DFT results

* low-density a-InGaZnO4 (ρ = 4.75 g/cm³), H atom (of a hydroxyl; nearest O at 0.977 and 1.93 Å; its O has Zn at 2.00 Å (which has 4 O), Ga at 2.17 Å (5 O), In at 2.17 Å (5 O)) at interstitial H (charge -1; as a hydroxyl; nearest metals Zn at 2.3 Å, In at 2.6 Å, In at 2.7 Å, In at 2.8 Å and Ga at 2.9 Å): HSE06 on r2SCAN geometries (remark: such values missed their lab check, which had only other elements; a learned potential made the glass; metals trap two of the electrons, and in HSE06 such forms are almost never as stable as charge +1; includes a lasting rearrangement of the glass) ²H NMR quadrupolar coupling parameter C_Q 0.256 MHz, quadrupolar asymmetry parameter η_Q 0.04